DFT results

Ga2GeO5 (space group Cmcm) by r2SCAN -> separation between the STH level and the top of the valence band 2.13 eV, E_ST (hole) 0.74 eV